formula, space group, system, functional, remark, result
Ta3WC3, "R3m, rhombohedral", partner: Cu(111), DFT-r2SCAN, -, adhesion work on the Cu(111) surface (r2SCAN meta-GGA) 2.22 J/m2; wetting ratio with the copper (111) surface calculated using the r²SCAN meta-GGA 0.71
face-centered cubic Al(111)/tetragonal SnO2(101), -, -, r2SCAN+rVV10, this method failed a lab check: work of separation, W_sep 4.18 J/m2
cubic RbF(100)/rhombohedral SrCN2(11-20), -, -, r2SCAN+rVV10, -, W_sep 0.507 J/m2; minimum distance across the interface d_min 2.43 Å; dipole-induced potential shift at the interface -1.17 eV
two-layer NbCoTe2, -, -, r2SCAN+rVV10, -, normal interface stiffness (Knn) 54.6 GPa/nm; tangential interface stiffness (Kt) 13.3 GPa/nm; interlayer gap between outermost atomic planes 2.74 Å
Ta4CN, "P-3m1, trigonal", -, "r2SCAN, with the LDA for the positron", -, bulk positron lifetime 118 ps
inverse perovskite Ti3AlN(100)/B1 MgO(100), -, -, r2SCAN+rVV10, -, minimum distance across the interface d_min 2.08 Å; dipole-induced potential shift at the interface 2.03 eV
"Fm-3m Pt(100) on P21/c HfO2(111), fit 2", -, -, r2SCAN+rVV10, -, minimum distance across the interface d_min 2.05 Å; dipole-induced potential shift at the interface 0.800 eV
P3121 AlAsO4(0001) on P-3m1 ZrSe2(0001), -, -, r2SCAN+rVV10 with HSE06 band edges, -, valence band discontinuity ΔEv (positive if higher in the film) -2.89 eV; conduction band discontinuity ΔEc (positive if higher in the film) 2.50 eV